First-principles data

Compound & Symmetry & System & Functional & Result \\
\hline
PdTeSe4 & C2/m & - & r²SCAN+rVV10 & E_f -0.11 eV/atom \\
Al2GeO5 & Cmcm & (010) slab, 2 O termination above 2 Al & DFT-r2SCAN & outward shift δz of outer O atoms with respect to mid-slab 0.09 Å \\
Nb3Au2 & I4/mmm & (101) slab, Au termination above Nb and Au & DFT-r2SCAN & work function φ 4.02 eV \\
B-Ta2O5 & C2/c & Ce_Ta defect, under the most favorable growth conditions for the defect & r²SCAN with HSE06 band edges & energy of formation for net charge +1 with the electron chemical potential at the VBM 2.08 eV; energy of formation for net charge -1 with the electron chemical potential at the VBM 3.88 eV; energy of formation for net charge -2 with the electron chemical potential at the VBM 7.74 eV \\